Calculated properties

Q: What does rev-vdW-DF2 give for YPt2Te6 in P-3m1?
A: The volumetric mass density is 8.39 g cm⁻³, the energy above the convex hull of competing phases is 33 meV atom⁻¹ and the density of states at the Fermi energy is 0.25 per eV per atom.

Task: estimate the DFT-r2SCAN result for AgLuTe$_{2}$ in P-42$_{1}$m.
Answer: volumetric mass density 7.79 g cm⁻³, energy above the convex hull of competing phases 6 meV atom⁻¹ and cohesive energy 3.94 eV per atom
Experiment gives AgLuTe2 (trigonal, CuScS2 type, P3m1) a density of 8.06 g/cm³ (X-ray).